Computed values

Q: What does harmonic transition-state theory on rev-vdW-DF2 give for the reaction Rh(EtCp)(cod)* → Rh(cyclo[C(CHCH3)CHCHCHCH])(cod)* + H* on Rh(211) (cod: 1,5-cyclooctadiene) (remark: this method missed its lab check on barriers)?
A: The log10 of the reaction probability per collision from the gas (300 °C) is 0.0.

Task: estimate the DFT-HSE06 result for a pair made of a substitutional Y impurity at the Hf site and a H interstitial defect in HfSiO₄ [I4₁/amd, No. 141] (charge -1, spin 1/2, about C1 symmetry, nucleus: Y with 8 O at 2.22 to 2.41 Å and 1 H at 2.71 Å, part of the defect, 2.71 Å from the atom with the most spin) (remark: this charge is never the stable one).
Answer: net spin on the atom (in its Voronoi cell) -0.004 electrons, net s spin on the atom (in its PAW sphere) -0.001 electrons, net p spin on the atom (in its PAW sphere) -0.002 electrons, net d spin on the atom (in its PAW sphere) -0.004 electrons and net f spin on the atom (in its PAW sphere) -0.001 electrons

Q: What does DFT-r2SCAN give for a pair made of a substitutional C impurity at the As site and a substitutional Te impurity at the As site in zinc-blende AlAs (charge 0, Cs symmetry, local vibrational mode: the 8th highest of 13 found about its light atoms, mostly of atoms other than the defect's C, in a phonon gap) (remark: further local modes may be missing)?
A: The share of the mode's kinetic energy (on an Al 2.03 Å from the defect's C, the highest in share of 3 such) is 0.29, the share of the mode's kinetic energy (on an Al 2.03 Å from the defect's C, the 2nd highest in share of 3 such) is 0.16, the share of the mode's kinetic energy (on a nearby Al, the higher in share of 2 such) is 0.08, the share of the mode's kinetic energy (on an Al 2.03 Å from the defect's C, the 3rd highest in share of 3 such) is 0.04, the share of the mode's kinetic energy (on an Al 2.00 Å from the defect's C) is 0.03 and the share of the mode's kinetic energy (on a nearby Al, the lower in share of 2 such) is 0.02.

Q: What does HSE06 on r2SCAN geometries give for an O atom (bonded to 3 In; to 4 In without the defect; 2.71 Å from the defect) at an O vacancy (charge +2; the missing O was bonded to 4 In; nearest metals In at 2.3 Å, In at 2.5 Å, In at 2.7 Å, In at 2.8 Å and Zn at 3.1 Å) in amorphous oxide of In and Zn in the atomic ratio 1:1 (remark: such values missed their lab check; a learned potential made the glass; includes a lasting rearrangement of the glass)?
A: The quadrupole coupling C_Q of ¹⁷O is 5.37 MHz.

Task: estimate the PBEsol on rescaled r2SCAN geometries result for a N interstitial defect in HfB₂ [P6/mmm, No. 191] (p(NH₃) = p(H₂) = 1 bar, assuming no compound formation) (remark: not checked against measurements).
Answer: log10 of the solubility in N atoms per host atom (100 °C) -58.5, log10 of the solubility in N atoms per host atom (400 °C) -31.8 and log10 of the solubility in N atoms per host atom (800 °C) -19.2

Q: What does DFT-PBEsol give for the step edge parallel to [12̄10] (vicinal tilt toward (101̄0)) between (101̄1) terraces of Co [P6₃/mmc, No. 194] ((303̄2) vicinal slab, no reconstruction, step height 1 layer, terrace width 12.5 Å, short first interlayer spacing on the terrace, second-lowest-energy step-edge termination (PBEsol), minimum coordination number 6 at Co, evaluated at the Co site of coordination number 10 within 2.92 Å)?
A: The outward displacement from the bulk site (normal to the vicinal surface) is 0.10 Å, the mean change in its bond lengths from the bulk is 0.2 %, the centre of its occupied d states (relative to the Fermi level) is -2.13 eV and the atomic magnetic moment is 1.70 μB.

Task: estimate the r2SCAN+rVV10 result for the band of the antisymmetric deformation of CH3 bonded to N (2 modes per cell) at the reacting site after the step NMe2* → MeN=CH2* + H* (earlier: NMe2 is adsorbed alone) on bare Mo(110) (1.1 nm² cell) (remark: not checked against measurements; the product may have lower forms).
Answer: infrared intensity (per cell, field normal to the surface) 1.4 km/mol

Task: estimate the r2SCAN+rVV10 result for one Cr atom adsorbed on Si(111) with each topmost Si atom capped by a single F (remark: this method missed its lab check on metal adatoms; an idealized termination).
Answer: adsorption energy from the free atom (negative if bound) -1.285 eV

Task: estimate the r2SCAN molecular dynamics result for the recoil ejection of GeF from the surface of germanium (100) (clean p(2×2) asymmetric-dimer starting surface, HF uptake 3.1 nm⁻²) (6.811 eV center-of-mass recoil of GeF along the outward normal, with its Ge atom 1.66 Å below the highest atom and 3 Ge-Ge bonds to the substrate, cell area 1.28 nm², T = 0 K, one trajectory).
Answer: magnetic moment within the GeF's atomic spheres (at 14.8 fs) 0.00 μB, magnetic moment within the GeF's atomic spheres (at 29.8 fs) 0.00 μB, magnetic moment within the GeF's atomic spheres (at 46.3 fs) 0.00 μB, magnetic moment within the GeF's atomic spheres (at 67.3 fs) 0.03 μB, magnetic moment within the GeF's atomic spheres (at 89.8 fs) 0.00 μB and magnetic moment within the GeF's atomic spheres (at 115.3 fs) 0.00 μB

Q: What does r2SCAN ΔSCF on r2SCAN+rVV10 geometries give for a C atom (bonded to 3 H and N; one of 8 alike) of intact adsorbed Hf(NMe2)4 on bare β-Ga2O3(010) (coverage 0.73 per nm²) (remark: not checked against measurements; the surface is metastable, as it has a lower form; partly dissociated, with a bond stretched by over 18%; a bond of the surface opens)?
A: The core-level C 1s binding-energy shift (relative to C bonded to 3 H and N in gaseous Hf(NMe2)4, a mean over 8 such atoms) is 0.50 eV, the initial-state part of the C 1s shift (relative to C bonded to 3 H and N in gaseous Hf(NMe2)4, a mean over 8 such atoms) is 1.61 eV and the final-state (screening) part of the C 1s shift (relative to C bonded to 3 H and N in gaseous Hf(NMe2)4, a mean over 8 such atoms) is -1.11 eV.

Task: estimate the rev-vdW-DF2 result for Al(C₂H₅)₂(ads) → Al(C₂H₅)(ads) + C₂H₅(ads) on NiAl(100) with Al termination.
Answer: Al-C distance in the transition state (breaking bond) 2.99 Å, magnitude of the transition state's imaginary frequency (rigid slab) 36 cm-1 and zero-point correction to the forward barrier 0.00 eV

Q: What does DFT-HSE06 give for a regular Si-Si bond with added N near the interface of SiO₂ on Si₀.₇₅Ge₀.₂₅(001) strained to Si (1.6 Å deep in Si₀.₇₅Ge₀.₂₅, measured from interface 1) (remark: one site in one model; its rebonding leaves an atom further out short of a bond; not checked against measurements)?
A: The binding energy (positive if bound) relative to a free N atom (charge 0 before and after) is 5.85 eV and the binding energy (positive if bound) relative to a free N atom (Fermi level at the CBM of Si0.75Ge0.25) is 6.31 eV.

Task: estimate the DFT-r2SCAN result for an O vacancy near the interface of amorphous SiO2 on β-Ga2O3(-201) (1.0 Å into the β-Ga2O3 from interface 1, at a site bonded to 3 Ga) (remark: one site in one model; shallow levels aren't counted).
Answer: stable charge with the Fermi level at the VBM of β-Ga2O3 2 e and stable charge with the Fermi level at the CBM of β-Ga2O3 0.00 e

Task: estimate the HISS result for an O vacancy in the interfacial region of orthorhombic Hf₀.₅Zr₀.₅O₂(100) on amorphous Al₂O₃ (4.2 Å deep in the a-Al₂O₃ layer measured from interface 1, bonded to 3 Al) (remark: one site in one model; shallow levels aren't counted; a lower structure may be missing).
Answer: stable charge with the Fermi level at the VBM of orthorhombic Hf0.5Zr0.5O2 2 e and stable charge with the Fermi level at the CBM of orthorhombic Hf0.5Zr0.5O2 0.00 e

Task: estimate the DFT-HSE06 result for a pair made of a substitutional C impurity at the O site and a substitutional F impurity at the O site in o-HfO₂ [Pca2₁, No. 29] (charge 0, spin 1/2, on the O site with 3 Hf at a mean 2.10 Å and the O site with 4 Hf at a mean 2.18 Å, about C1 symmetry, nucleus: F with 3 Hf at 2.19 to 2.29 Å and 1 O at 2.44 Å, part of the defect, 2.79 Å from the atom with the most spin) (remark: this charge is never the stable one; the electron may be partly the host's own; in a test radical the isotropic part was over 25% off the all-electron value).
Answer: principal ¹⁹F hyperfine value (smallest in size) 0.19 MHz, principal ¹⁹F hyperfine value (middle in size) -7.75 MHz, principal ¹⁹F hyperfine value (largest in size) -9.88 MHz and core-polarization part of the isotropic ¹⁹F hyperfine coupling -0.24 MHz

Q: What does PBEsol on rescaled r2SCAN geometries give for a free-standing 0.96 nm diameter [110] nanowire of RuSi [Pm-3m] (24 atoms per repeat, as Ru12Si12)?
A: The density of states at the Fermi level is 0.371 states/(eV atom).

Q: What does harmonic transition-state theory on RPBE//rev-vdW-DF2 give for the reaction H2* → 2 H* on Si-terminated IrSi(011) (axes b < a < c) precovered with 7.6 Si per nm² (slab cell with a surface area of 1.57 nm²)?
A: The log10 of the forward rate constant in s⁻¹ (200 °C) is 5.8, the log10 of the forward rate constant in s⁻¹ (300 °C) is 6.4, the log10 of the forward rate constant in s⁻¹ (400 °C) is 6.9, the log10 of the backward rate constant in s⁻¹ (300 °C, per site at unit coverages) is 1.9 and the log10 of the reaction probability per collision from the gas (300 °C) is -6.2.

Q: What does rev-vdW-DF2 give for the band of the W-F stretch of F bonded to W (one mode per cell) at the reacting site before the step WF5* → WF4* + F* (earlier: WF6 dissociates at its bond to F) on bare (0001)-oriented Ru (1.0 nm² per periodic cell)?
A: The mean length of the stretching bonds is 1.861 Å.

Q: What does DFT-r2SCAN give for a Ga atom (bonded to 5 O at 1.82 to 2.05 Å) in In-Ga-Zn oxide (amorphous, 3:2:1 metal atomic ratio) (non-defective cell, melt-quench realization 7) (remark: such values missed their lab check; a learned potential made the glass)?
A: The quadrupole coupling C_Q of ⁷¹Ga is 10.9 MHz and the field-gradient asymmetry η is 0.87.

Task: estimate the optB86b-vdW on r2SCAN geometries result for dissolved La in Ta2N [P-31m] (rich limits set by the pure elements or spontaneous vacancies, ignoring other compounds) (remark: the same calculation in r2SCAN missed its lab check).
Answer: equilibrium activation energy of diffusion by Ta vacancies, from its most stable site (Ta-rich) 5.92 eV and equilibrium activation energy of diffusion by Ta vacancies, from its most stable site (N-rich) 4.37 eV

Task: estimate the DFT-r2SCAN result for As interstitial migration in Si₂N₂O [Cmc2₁, No. 36] (path: the lowest for long-range travel along one line, charge +1) (remark: a change of spin could lower the barrier; a rival form or path lies close; not checked against measurements).
Answer: migration volume (positive if pressure raises the barrier) -0.3 Å³, slope of the migration barrier with tensile biaxial strain in the (001) plane -47 meV/% and slope of the migration barrier with tensile strain under uniaxial stress along [100] -42 meV/%

Task: estimate the DFT-HSE06 result for a vacant O site near the interface of the ZrO₂/SiO₂ stack on the (001) face of Si (depth 0.1 Å into a-ZrO₂ from the second SiO₂–ZrO₂ interface (interface 3), mixed 1 Si + 2 Zr coordination) (remark: one site in one model; a metastable level; a lower structure may be missing; this method missed its lab check).
Answer: mass-weighted displacement ΔQ between the charge states (+2/+1) 3.6 amu^½ Å

Q: What does LAK on r2SCAN geometries give for a Ga atom (bonded to 5 O; 3.24 Å from the defect) at an O vacancy (charge 0; the missing O was bonded to 1 Ga and 3 Zn; nearest metals Zn at 1.6 Å, Zn at 1.6 Å, Zn at 1.9 Å, Ga at 2.2 Å and Ga at 3.2 Å) in amorphous Ga-Zn oxide (Ga:Zn = 1:1) (remark: such values missed their lab check; a learned potential made the glass)?
A: The quadrupole coupling C_Q of ⁷¹Ga is -23.6 MHz.

Q: What does r2SCAN+rVV10 give for iPrOH adsorbed on hydroxylated bixbyite In2O3(111), with 3.4 bridging OH per nm² (coverage 0.56 per nm², intact)?
A: The deformation energy of the surface is 0.23 eV, the deformation energy of the adsorbate is 0.09 eV, the interaction energy of the deformed adsorbate and surface is -1.64 eV and the nonlocal dispersion term of the adsorption energy is -0.34 eV.

Q: What does DFT-r2SCAN give for an O atom (bonded to 1 In, 1 Ga and 1 Zn at 1.84 to 2.16 Å) in amorphous InGaZnO₄ cooled from the melt at 3 K/ps (non-defective cell, melt-quench realization 6) (remark: such values missed their lab check; a learned potential made the glass)?
A: The quadrupole coupling C_Q of ¹⁷O is 5.40 MHz and the field-gradient asymmetry η is 0.81.

Task: estimate the DFT-r2SCAN result for an extra H atom in amorphous Ta75Si25 (mean over cells, most stable site half filled in equilibrium with ideal H2 gas) (remark: this method missed its lab check on diffusion barriers; a learned potential made the glass).
Answer: log10 of the gas pressure in bar (25 °C) -8.7, log10 of the gas pressure in bar (100 °C) -5.6 and log10 of the gas pressure in bar (400 °C) 0.1

Q: What does DFT-PBEsol give for Ru substituting for Si at the (011) twin boundary in MnP-type NiSi (1.51 solute atoms per nm²) (remark: not checked against measurements)?
A: The segregation energy from the same sort of site in bulk NiSi (negative if bound) (most stable site) is -0.15 eV.

Task: estimate the DFT-HSE06 result for a pair made of a substitutional Mn impurity at the Ga site and a substitutional Sn impurity at the Ga site in alpha-GaN (charge +1, spin 2, about C1 symmetry, nucleus: Ga with 4 N at 1.94 to 1.96 Å, 3.16 Å from the atom with the most spin) (remark: the isotropic part lacks core polarization).
Answer: isotropic ⁶⁹Ga hyperfine coupling a 16.5 MHz and axial ⁶⁹Ga hyperfine coupling b (A∥ = a + 2b) 1.19 MHz

Q: What does PBEsol on HSE06 geometries give for a Si dangling bond (backed by three Si, a model of the Pb1 centre) with P in place of the Si (charge 0; 0.9 Å into the Si from the interface; nearest its centre are P at 0.0 Å, Si at 2.2 Å and Si at 2.3 Å) in a stack of Si₄O₅N₂ layer on the (001) surface of silicon (remark: atoms' shifts narrowly missed their lab check; one small model of the interface)?
A: The initial-state Si 2p binding-energy shift caused by the defect (one atom 3.8 Å from the defect's centre, the higher in value of 2 sorts there) is 0.08 eV, the initial-state O 1s binding-energy shift caused by the defect (one atom 3.9 Å from the defect's centre) is -0.04 eV, the initial-state Si 2p binding-energy shift caused by the defect (one atom 3.9 Å from the defect's centre) is 0.04 eV and the initial-state Si 2p binding-energy shift caused by the defect (one atom 4.0 Å from the defect's centre) is 0.07 eV.

Q: What does DD-r2SCAN give for a pair made of a substitutional F impurity at the O site and a substitutional Mg impurity at the Al site in theta-Al₂O₃ [C2/m, No. 12] (ground-state configuration in each charge state) (remark: not checked against measurements)?
A: The lowest principal value of the elastic dipole (positive if it expands the crystal) (charge 0) is 5.1 eV, the middle principal value of the elastic dipole (positive if it expands the crystal) (charge 0) is 7.3 eV and the highest principal value of the elastic dipole (positive if it expands the crystal) (charge 0) is 9.4 eV.

Q: What does DFT-r2SCAN give for an O atom (bonded to 1 In and 2 Ga; 3.03 Å from the defect) at interstitial H (charge +1; as a hydroxyl; nearest metals Ga at 2.4 Å, Ga at 2.4 Å, Ga at 2.8 Å, Zn at 3.0 Å and Ga at 3.1 Å) in In-Ga-Zn oxide (amorphous, 1:4:1 metal atomic ratio) (remark: such values missed their lab check; a learned potential made the glass)?
A: The quadrupole coupling C_Q of ¹⁷O is 5.33 MHz and the field-gradient asymmetry η is 0.60.

Q: What does r2SCAN+rVV10 give for Sn-doped polar orthorhombic HfO₂ (Pca2₁) with Sn on 6.25% of cation sites ((111) film with εxx = εyy = +2% in the film plane, one Hf₃₀Sn₂O₆₄ SQS supercell, homogeneous reversal, former spacer layers carrying the polarization afterwards and former polar layers acting as spacers)?
A: The mean travel of the anions relative to the cations is 0.503 Å and the effective charge of an anion over its travel is -1.91 e.